DFT results

PBEsol gives a pair made of oxygen-site sulfur and an oxygen monovacancy (S_O–V_O) in polar orthorhombic HfO2 in Pca21, orthorhombic (most stable configuration on the diffusion path) (remark: a rival form or path lies close; not checked against measurements) a min eig(P_ij), elastic dipole tensor, q = +2, E_F − E_VBM = 0 (positive for expansion) of 8.1 eV, a P_2 (principal elastic dipole components ordered P_1 ≤ P_2 ≤ P_3, positive = expansive), q = +2, E_F = E_VBM of 17.6 eV and a maximum principal elastic dipole, charge +2, E_F − E_VBM = 0 (positive for expansion) of 22.6 eV.